First-principles data

- monoclinic Al4NPSb2 [Pm], fixed Al4NPAs2 cell: DFT-LDA calculated energy gap 0.0 eV
- cubic AuBa2P [Fm-3m]: HSE calculated energy gap 1.0 eV
- monoclinic BiS4Se2Y3 [Pm]: r²SCAN+D3(BJ) (remark: doubtful) hole conductivity effective mass (directional harmonic mean) 1.927 m0
- Cd2SnSiSb4 [I-4]: HSE electron effective mass m* 0.03 m0
- cubic calcium nitride fluoride [Fd-3m]: r²SCAN+D3(BJ)-ATM (remark: doubtful) hole conductivity effective mass (directional harmonic mean) 2.996 m0
- CsRb2WO3F3 [R3]: r²SCAN Hill shear modulus 14.01 GPa, aggregate Young's modulus Y (VRH) 37.18 GPa, C11 53.54 GPa, C12 28.23 GPa, C13 26.76 GPa, C33 51.23 GPa
- tetragonal OSe3Sr4 [P4/mmm]: r²SCAN hole conductivity effective mass (directional harmonic mean) 0.539 m0
- Ti2Co3NiAl6 [I4mm], at 6 GPa: GGA-PBEsol density of states N(E) averaged over approximately E_F ± 0.4 eV 0.609 states/eV per atom